Computed values

[r2SCAN meta-GGA] NbMoW5 (Cm, no. 8): unit-cell parameter a = 7.808 angstrom, b-axis lattice constant = 4.506 angstrom, c lattice constant = 6.939 angstrom, density ρ = 16.26 g/cm^3, avg. NN distance r_NN = 2.735 angstrom, angle β between the conventional lattice vectors a and c = 112.1 deg
[r2SCAN meta-GGA] Au2Ag3 (R-3m, no. 166): unit-cell parameter a = 2.892 angstrom, c lattice constant = 35.97 angstrom, density ρ = 13.72 g/cm^3, avg. NN distance r_NN = 2.892 angstrom, minimum distance from Au to any other atom = 2.892 angstrom
[HSE06+D3] Ti3PtS8 (R-3m, no. 166), under biaxial strain of +4.5% in the (0001) plane: unit-cell parameter a = 7.065 angstrom, c lattice constant = 17.54 angstrom, density ρ = 3.910 g/cm^3, avg. NN distance r_NN = 2.421 angstrom, shortest S–neighbor distance in the first coordination shell = 2.407 angstrom, distance from sulfur to the furthest atom in its first coordination sphere = 2.448 angstrom
[DFT (PBEsol)] Pt7Ni2 (P-31m, no. 162), FM state: unit-cell parameter a = 4.715 angstrom, c lattice constant = 6.624 angstrom, density ρ = 19.31 g/cm^3, avg. NN distance r_NN = 2.654 angstrom